Calculated properties

With PET-OMat-S (machine-learned potential), we obtain for manganese arsenide (MnAs) (space group Pnma, no. 62) a volume per atom of 14.1 Å³/atom.